Calculated properties

DFT-HSE06 run on Pb6CdTeO10 in C222_1, No. 20, (011)-oriented surface, 2 Pb (out of Pb2O2) termination above 2 O (out of Pb2O2) and PbO, from the bulk band edges finished: electron affinity = 2.8 eV
DFT-HSE06 run on ordered AgIn0.5Ga0.5TeSe in C2, No. 5, (110)-oriented surface, Se termination above In, from the bulk band edges finished: electron affinity = 4.7 eV
r2SCAN+rVV10 with HSE06 band edges run on PdSeO3 in P2_1/m, No. 11, O vacancy defect (VO), defect at 4f (0.3, 0.54, 0.29), referenced to the host's decomposition phases finished: formation energy with Fermi level in mid gap = 0.88 eV
DFT-HSE06 run on SrMoSiO5 in C2/c, (110) surface, ending in SiO over O, from the bulk band edges finished: ionization potential = 6.5 eV